Q: What does r²SCAN+rVV10 shifted to the HSE06 gap give for ilmenite-type TlSbO₃?
A: The refractive index in the long-wavelength limit is 2.07, the high-frequency dielectric constant is 4.28, the n at 589 nm is 2.15, the long-wavelength Δn is 0.039, the double refraction for 589 nm light is 0.045 and the Abbe value is 16.

Q: What does DFT (r2SCAN) give for trigonal Mg₂Rh₃Ga [P-3m1]?
A: The C11 is 273 GPa, the C12 is 106 GPa, the C13 is 94.7 GPa, the C33 is 280 GPa, the C44 is 78.0 GPa and the C14 is -8.6 GPa.

Q: What does DFT (r2SCAN) give for tetragonal Co₂RhAl₃ [P4/mmm]?
A: The Co 3d contribution to N(E_F) in states per eV per Co atom is 0.33, the Rh 4d contribution to N(E_F) in states per eV per Rh atom is 0.15 and the Al 3p contribution to N(E_F) in states per eV per Al atom is 0.10.

Task: estimate the r²SCAN+rVV10 result for hexagonal aluminum monosulfide (AlS) [P6₃/mmc].
Answer: heat of formation -1.01 eV/atom

Q: What does hybrid DFT (HSE06) give for tetragonal Sr₈P₅F [I-4]?
A: The calculated E_g (direct) is 1.70 eV and the calculated band gap with SOC is 1.69 eV.

Task: estimate the DFT (r2SCAN) result for monoclinic Y₄Pd₂Ga₅ [P2/m] (remark: metallic, and in good metals electrons carry most of the heat).
Answer: B/G 2.27, v_l 4.36 km/s, shear sound velocity 2.30 km/s, average sound velocity 2.57 km/s, Debye temperature T_D 276 K and minimum lattice contribution to the thermal conductivity 0.65 W/(m·K)

Q: What does DFT (r2SCAN) give for triclinic Rb₂Li₂SiO₄ [P-1]?
A: The avg. Bader charge (Rb) is 0.84 e, the avg. Bader charge (Li) is 0.89 e, the avg. Bader charge (Si) is 3.28 e and the avg. Bader charge (O) is -1.68 e.

Task: estimate the r²SCAN shifted to the HSE06 gap result for trigonal CaAl₁₂Si₄O₂₇ [P-3].
Answer: refractive index in the long-wavelength limit 1.71, high-frequency dielectric constant 2.92, n at 589 nm 1.72, long-wavelength Δn 0.002, double refraction for 589 nm light 0.002 and Abbe value 90

Task: estimate the r²SCAN+rVV10 result for rhombohedral MgNpCl₆ [R-3].
Answer: Np-projected spin moment magnitude from a calculation with spin-orbit coupling 2.72 μB and total m_s (with SOC) 2.87 μB per formula unit

Task: estimate the DFT (r2SCAN) result for hexagonal PuAlSiH [P-6m2].
Answer: Pu 6d contribution to N(E_F) in states per eV per Pu atom 0.046, Pu 5f contribution to N(E_F) in states per eV per Pu atom 0.20, Al 3p contribution to N(E_F) in states per eV per Al atom 0.019, Si 3p contribution to N(E_F) in states per eV per Si atom 0.011 and H 1s contribution to N(E_F) in states per eV per H atom 0.002

Q: What does r²SCAN+rVV10 shifted to the HSE06 gap give for rhombohedral K₃Y₃TiSe₈ [R-3m]?
A: The refractive index perpendicular to the c axis at 589 nm is 2.90 and the real part of the refractive index for E ∥ c at 589 nm is 2.53.

Task: estimate the DFT (r2SCAN) result for monoclinic La₃Ir₂Sn₄ [C2/m].
Answer: C11 102 GPa, C12 74.9 GPa, C13 36.5 GPa, C22 145 GPa, C23 44.5 GPa and C33 161 GPa